DFT results

AgFeOSe (#129) / r2SCAN meta-GGA (remark: elastically unstable) / density 6.31 g/cm³
UPt2Si2 (#12) / r2SCAN meta-GGA / density 13 g/cm³
CePd2As2 (#139) / r2SCAN meta-GGA / density 8.69 g/cm³
Sr2Pb2EuCu3O8 (#123) / r2SCAN meta-GGA / density 7.63 g/cm³
Ba2PdAu3Bi4 (#115) / r2SCAN+rVV10 / density 10.7 g/cm³
V5WAl2 (#115) / r2SCAN meta-GGA / density 7.29 g/cm³
SrNiIrSn2 (#129) / r2SCAN meta-GGA / density 8.80 g/cm³
(C10H10N2I)(PF6) (#12) / r2SCAN+rVV10 / density 2.06 g/cm³
Hf4CoNi3 (#25) / r2SCAN meta-GGA / density 12.4 g/cm³
U2N2S (#164) / r2SCAN meta-GGA / density 10.5 g/cm³
Sr2Ca6La (#187) / r2SCAN meta-GGA / density 2.24 g/cm³
Y3Mo2N6 (#139) / r2SCAN meta-GGA / density 6.26 g/cm³